DFT results

Rh2AuGe [P4/mmm] (on the lattice of Rh2CuGe) was studied in DFT-r2SCAN, where its density of states within about 0.2 eV of the Fermi energy equals 0.447 states/eV per atom and its mean carrier speed at the Fermi energy equals 4.288 10⁵ m/s.